[DFT (LDA)] barium-doped Hf0.25Zr0.75O2, antipolar orthorhombic phase (Pbca), 3.12% of cation sites doped, 1.56% of oxygen sites vacant as compensation, fully relaxed, single Zr24Hf7BaO63 SQS (remark: not checked against measurements): smallest of the three pseudocubic lattice parameters = 4.979 Å, intermediate pseudo-cubic cell parameter = 5.053 Å, largest of the three pseudocubic cell lengths = 5.223 Å